DFT results

| Formula | Space group | System | Method | Result |
|---|---|---|---|---|
| HfPbNP | No. 160 | 2D sheet, 2 layers | PBE+D3(BJ) | mean nearest-neighbour distance 2.432 Å; distance between the outermost atomic planes 11.80 Å; mean interlayer d-spacing 7.289 Å |
| TaZrS4 | P2/m | sheet, 1 layer | PBE+D3(BJ) | mean nearest-neighbour distance 2.488 Å; distance between the outermost atomic planes 3.047 Å; length of lattice vector a 3.469 Å; b-axis length 6.045 Å |
| rhombohedral Sb | R-3m | (11-20) surface, 6.5 Å film | DFT (PBEsol) | mean nearest-neighbour distance 2.791 Å; vertical distance between the film's topmost and bottommost nuclei 4.080 Å; shortest interatomic distance d_min 2.694 Å |
| potassium yttrium sulfide (KYS2) | No. 166 | (11-20) face, 4.1 Å film | r2SCAN meta-GGA | mean nearest-neighbour distance 2.736 Å; vertical distance between the film's topmost and bottommost nuclei 2.363 Å; shortest interatomic distance d_min 2.582 Å |